DFT results

- BaSrHf2O6 (P4/mmm, #123): MS2 (remark: doubtful) orientationally averaged effective hole mass (harmonic average) 1.243 m₀
- Au4Si3Sb (I4/mmm): BEEF-vdW (remark: doubtful: it includes the strain energy of another functional's geometry) ΔEf 0.25 eV/atom
- TiNi2B4 (Immm, #71): RPA@r2SCAN (remark: doubtful: it includes the strain energy of another functional's geometry) ΔEf -0.50 eV/atom
- KVCl6 (F-43m, #216), -2% uniaxial strain along [111]: HSE06 volume 30.1 Å^3/atom
- UNi2B2C (I4/mmm, #139), +0.75% uniaxial strain along [110]: CHGNet 0.3.0 (machine-learned potential) volume 10.7 Å^3/atom
- Fe2NiAlC (P4/mmm, #123): r2SCAN average DOS within approximately ±0.2 eV of the Fermi level 0.552 states/eV per atom, electron spin polarization in an energy window around EF -38.79 %, maximum local spin moment 2.070 μB
- RbNbCl6 (C2/m, #12), on the lattice of RbVCl6: PBEsol conduction-band effective mass 1.34 m₀
- Zr3Sc3Rh4In6 (Amm2, #38): PBEsol average DOS within approximately ±0.4 eV of the Fermi level 0.588 states/eV per atom